{"compound": "CdPb₂H₆", "space_group": "I4/mmm", "method": "SCAN+rVV10", "DOS within ~0.2 eV of EF [states/eV per atom]": 0.081}
{"compound": "Al₂Li₃La", "space_group": "P6/mmm", "system": "uniaxial [112̄0] strain of +0.5%", "method": "HSE06 hybrid DFT", "ΔE vs. the undeformed cell [meV per atom]": -0.766, "uniaxial stress (tension positive) [GPa]": -1.645}